crystal  space group  observed  method  formation energy [eV atom⁻¹]
MgZrIrGa  #147  -  r2SCAN  -0.67
lithium metavanadate (LiVO3)  #161  -  r2SCAN+rVV10  -2.55
CdAl2O4  R-3  CdAl2O4 (cubic): formation enthalpy -1916.9 kJ/mol (298 K)  r2SCAN  -2.72
ZnGeSe3  #20  -  r2SCAN+rVV10  -0.50
MgSiXe4F14  #79  -  r2SCAN+rVV10  -1.82
Rb3CuO2F2  #71  -  r2SCAN+rVV10  -2.01
Bi2O2Te  Amm2  -  r2SCAN  -0.90
GeMoN4  #160  -  r2SCAN  -0.03
DyCu2Al2  I4/mmm  -  PBEsol  -0.42
Hf2TiO6  #15  -  r2SCAN  -3.63
FeCo4Ni  #123  -  r2SCAN  -0.04
Sb2O3F3  #155  -  r2SCAN+rVV10  -1.82
KFe3Ti3NbO12  #146  -  r2SCAN+U  -2.61
Ca4Dy2NiAl2O11  #71  -  r2SCAN  -3.22
copper(I) aluminate (CuAlO2)  #122  -  r2SCAN  -2.07
Pb6TiO8  P21/c  -  r2SCAN  -1.63